Simulation summary

When MgPbCdSnTe₄ in P2/m, No. 10 is calculated with HSE06, the energy of mixing from Pb2CdSnTe4 and Mg2CdSnTe4 in the P2/m structure is 8.674 meV/atom.